We ran PET-MAD-S 1.6 (machine-learned potential) on tetragonal LaRhIn₄Si₂ (P4/mmm) and found that its Hill-averaged shear modulus GH is 28.29 GPa, its polycrystalline Young's modulus (Hill) is 76.21 GPa, its elastic modulus C11 is 119.2 GPa, its elastic modulus C12 is 67.68 GPa, its elastic modulus C13 is 68.02 GPa and its elastic modulus C33 is 102.5 GPa.
When orthorhombic Al₃Mo₁₃ (Amm2) is calculated with MACE-MPA-0 (machine-learned potential), the Hill-averaged shear modulus GH is 92.29 GPa, the polycrystalline Young's modulus (Hill) is 247.3 GPa, the Poisson's ratio (Voigt–Reuss–Hill average) is 0.340, the longitudinal sound speed in the polycrystalline material is 6.554 km/s, the aggregate shear-wave velocity VS is 3.228 km/s and the Debye temperature from elastic constants is 432.2 K.
We ran SevenNet-0 (machine-learned potential) on hexagonal CaNi₃CuB (P6/mmm) and found that its Hill-averaged shear modulus GH is 45.39 GPa, its polycrystalline Young's modulus (Hill) is 121.2 GPa, its elastic modulus C11 is 168.8 GPa, its elastic modulus C12 is 82.20 GPa, its elastic modulus C13 is 98.81 GPa and its elastic modulus C33 is 215.2 GPa.
When trigonal caesium tellurite (P321) is calculated with r2SCAN meta-GGA, the Hill-averaged shear modulus GH is 7.90 GPa, the polycrystalline Young's modulus (Hill) is 21.08 GPa, the elastic modulus C11 is 36.54 GPa, the elastic modulus C12 is 19.25 GPa and the elastic modulus C13 is 11.95 GPa.